Calculated properties

Calculations on La₃YSb₂ in No. 71 with r²SCAN+rVV10 yield a nearest neighbours (La–Y) of 3.27 Å, a nearest neighbours (Y–Sb) of 3.29 Å and a nearest neighbours (La–Sb) of 3.35 Å. With DFT-r2SCAN, we obtain for Ca₈Ir₂Zn in No. 8 a nearest neighbours (Ca–Ir) of 2.90 Å and a nearest neighbours (Ca–Zn) of 3.21 Å. With r²SCAN+rVV10, we obtain for K6OTe2 in P-3m1 a nearest neighbours (K–O) of 2.58 Å and a nearest neighbours (K–Te) of 3.58 Å. With DFT-r2SCAN, we obtain for Na₃ScPu₂S₆ in No. 12 a nearest neighbours (Sc–S) of 2.63 Å, a nearest neighbours (Pu–S) of 2.79 Å and a nearest neighbours (Na–S) of 2.87 Å. Calculations on Y₃Pd₇Ag₂ in No. 166 with DFT-r2SCAN yield a nearest neighbours (Pd–Pd) of 2.66 Å, a nearest neighbours (Pd–Ag) of 2.76 Å, a nearest neighbours (Y–Pd) of 3.04 Å and a nearest neighbours (Y–Ag) of 3.12 Å. With DFT-r2SCAN, we obtain for Ba₈PtAgAu₂ in No. 10 a nearest neighbours (Ba–Pt) of 3.15 Å, a nearest neighbours (Ba–Au) of 3.27 Å and a nearest neighbours (Ba–Ag) of 3.36 Å. Calculations on Ag₂Zn₃Ga₈ in No. 65 with DFT-r2SCAN yield a nearest neighbours (Ag–Ga) of 2.58 Å, a nearest neighbours (Zn–Ga) of 2.67 Å and a nearest neighbours (Zn–Zn) of 2.69 Å. With DFT-r2SCAN, we obtain for NpTa₄O₁₂ in No. 139 a nearest neighbours (Ta–O) of 1.94 Å and a nearest neighbours (Np–O) of 2.39 Å. With DFT-r2SCAN, we obtain for Mg₂Fe₃Ge in No. 194 a nearest neighbours (Fe–Ge) of 2.50 Å and a nearest neighbours (Mg–Fe) of 2.94 Å. With DFT-r2SCAN, we obtain for Hf4Ir2In5 in P2/m a nearest neighbours (Hf–Ir) of 2.68 Å, a nearest neighbours (Ir–In) of 2.85 Å and a nearest neighbours (In–In) of 2.98 Å. With DFT-r2SCAN, we obtain for Mg₄Pt₂Ag₃ in No. 12 a nearest neighbours (Mg–Ag) of 2.75 Å, a nearest neighbours (Mg–Pt) of 2.75 Å and a nearest neighbours (Ag–Ag) of 2.77 Å. Calculations on C₃₀H₄₆ in No. 2 with r²SCAN+rVV10 yield a nearest neighbours (C–H) of 1.08 Å and a nearest neighbours (C–C) of 1.39 Å. Calculations on Nb₆GaAl in No. 200 with DFT-r2SCAN yield a nearest neighbours (Nb–Nb) of 2.56 Å, a nearest neighbours (Nb–Al) of 2.88 Å and a nearest neighbours (Nb–Ga) of 2.90 Å. Calculations on MnPd₁₄Sn in No. 123 with DFT-r2SCAN yield a nearest neighbours (Mn–Pd) of 2.76 Å, a nearest neighbours (Pd–Pd) of 2.77 Å and a nearest neighbours (Pd–Sn) of 2.78 Å. With DFT-r2SCAN, we obtain for Ca₂Zn₇Al in No. 115 a nearest neighbours (Zn–Zn) of 2.46 Å, a nearest neighbours (Zn–Al) of 2.56 Å and a nearest neighbours (Ca–Zn) of 3.19 Å. With DFT-r2SCAN, we obtain for Ni₅SnSi in No. 123 a nearest neighbours (Ni–Si) of 2.27 Å, a nearest neighbours (Ni–Ni) of 2.61 Å and a nearest neighbours (Ni–Sn) of 2.61 Å. Calculations on Sr₂MgReN₄ in No. 11 with DFT-r2SCAN yield a nearest neighbours (Re–N) of 1.84 Å, a nearest neighbours (Mg–N) of 2.04 Å and a nearest neighbours (Sr–N) of 2.67 Å. With DFT-r2SCAN, we obtain for TiPd₁₅Sn₄ in No. 123 a nearest neighbours (Pd–Pd) of 2.73 Å, a nearest neighbours (Ti–Pd) of 2.73 Å and a nearest neighbours (Pd–Sn) of 2.81 Å. With DFT-r2SCAN, we obtain for LaCu₂GaSi in No. 107 a nearest neighbours (Cu–Si) of 2.40 Å, a nearest neighbours (Cu–Ga) of 2.48 Å and a nearest neighbours (La–Cu) of 3.22 Å. With DFT-r2SCAN, we obtain for KBaZnF₆ in No. 149 a nearest neighbours (Zn–F) of 1.95 Å, a nearest neighbours (K–F) of 2.55 Å and a nearest neighbours (Ba–F) of 2.60 Å. Calculations on Co2MnTe3 in P21/m with r²SCAN+rVV10 yield a nearest neighbours (Co–Te) of 2.52 Å and a nearest neighbours (Mn–Te) of 2.68 Å. Calculations on ZnCoGeO4 in P4122 with r²SCAN+U yield a nearest neighbours (Ge–O) of 1.87 Å, a nearest neighbours (Co–O) of 1.98 Å and a nearest neighbours (Zn–O) of 2.04 Å. Calculations on C7H3N4I in P21 with r²SCAN+rVV10 yield a nearest neighbours (C–H) of 1.08 Å, a nearest neighbours (C–N) of 1.16 Å, a nearest neighbours (N–N) of 1.30 Å and a nearest neighbours (C–I) of 2.07 Å. With r²SCAN+rVV10, we obtain for BaZnAl in No. 63 a nearest neighbours (Zn–Al) of 2.59 Å and a nearest neighbours (Ba–Zn) of 3.36 Å.